crystal, symmetry, method, volume [Å³/atom]
RaPoO3, "R3m, rhombohedral", r2SCAN+rVV10, 18